Calculated properties

NbMo3As4 in Pm, neutral Mo monovacancy (VMo) (site 3 of 3), -1% biaxial strain in the (001) plane of the ordered structure, 32-atom supercell, referenced to the pure elements by r2SCAN+rVV10 (remark: doubtful: it includes the strain energy of another functional's geometry) -> formation energy 0.95 eV
Mo2S2SeTe in P3m1, neutral S-on-Se antisite, under -3% of biaxial strain in the (0001) plane, 24-atom cell, from the pure elements by PBE+D3(BJ) -> formation energy -0.54 eV
Ge11Si3 in P1, neutral Ge monovacancy (VGe) (site 1 of 11), supercell of 42 atoms, under silicon-rich conditions by SevenNet-l3i5 (machine-learned potential) -> formation energy 2.13 eV
RuCuAl4 in I422, neutral Cu monovacancy (VCu), 24-atom host supercell, chemical potentials taken from the elemental phases by PET-OMAD-S (machine-learned potential) -> formation energy 1.02 eV
Ga2AlP2As in P3m1, neutral As monovacancy (VAs), 24-atom host supercell, chemical potentials taken from the elemental phases by DFT-LDA (remark: doubtful: it includes the strain energy of another functional's geometry) -> formation energy 3.73 eV
SnPbTe2 in P4/nmm, neutral Pb monovacancy (VPb), 32-atom host supercell, chemical potentials taken from the elemental phases by DFT (PBEsol) -> formation energy 1.42 eV
TaTi3Si4 in Pmmm, neutral Ti monovacancy (VTi) (site 1 of 3), 32-atom host supercell, chemical potentials taken from the elemental phases by MACE-MPA-0 (machine-learned potential) -> formation energy 1.43 eV
defect chalcopyrite cadmium indium telluride, neutral interstitial Cd (Cd_i), 35-atom host supercell, chemical potentials taken from the elemental phases by PBE+D3(BJ) (remark: doubtful) -> formation energy 1.12 eV
ordered Ga0.75Al0.25N in P3m1, neutral Ga on the Al site (GaAl), 32-atom host supercell, chemical potentials taken from the elemental phases by PET-OMat-S (machine-learned potential) -> formation energy 1.85 eV
ordered Ge0.25Si0.75O2 in Cmmm, neutral Li in an interstitial position (Li_i), 24-atom host supercell, chemical potentials taken from the elemental phases by PW91 (remark: doubtful: it includes the strain energy of another functional's geometry) -> formation energy 2.86 eV
cubic perovskite BaNbO3 in Pm-3m, neutral Ba monovacancy (VBa), 40-atom host supercell, chemical potentials taken from the elemental phases by DFT (PBEsol) (remark: doubtful) -> formation energy 2.59 eV
La3YO6 in P3m1, neutral O monovacancy (VO) (site 6 of 6), 30-atom host supercell, chemical potentials taken from the elemental phases by DFT-LDA (remark: doubtful: it includes the strain energy of another functional's geometry) -> formation energy 6.68 eV